Computed values

r2SCAN predicts that MgPt (P4/mmm) has a shear elastic modulus of 67 GPa and a Young modulus of 172 GPa. PBE predicts that LuOBr (R3̄m) has a heat of formation of -2.84 eV atom⁻¹.